Computed values

We ran PET-MAD-S 1.6 (machine-learned potential) on HfTaNb2C4 [R3m, #160] and found that its frequency of the lowest Γ-point optical mode (negative values denote imaginary frequencies) is 86.63 cm⁻¹.
We ran PET-OMat-S (machine-learned potential) on Sn2BiSbTe5 [Cm, #8] and found that its frequency of the lowest Γ-point optical mode (negative values denote imaginary frequencies) is 11.38 cm⁻¹.
We ran r2SCAN on Ca-site Sr (SrCa) in CaPd4Bi2 [P42/mnm, #136] (substitution level 1/4) and found that its density of states within about 0.4 eV of the Fermi energy is 0.505 states/eV per atom.
When a neutral C-on-N antisite in a sheet of NiCuC4N4 (20-atom cell, from the pure elements) is calculated with PBEsol, the ΔE_f is 3.79 eV.